Calculated properties

Task: estimate the ωB97M-V//r2SCAN+rVV10 result for the reaction Al(NMe3)* + 3 F* → Al vacancy + AlF3(NMe3)(g) at a top Al atom (originally bonded to 5 F) on (01-12) surface of α-AlF<sub>3</sub> at its pentacoordinate site (surface unit cell of 1.92 nm²) (remark: not checked against measurements).
Answer: ΔE<sub>des</sub> of the etch product 5.30 eV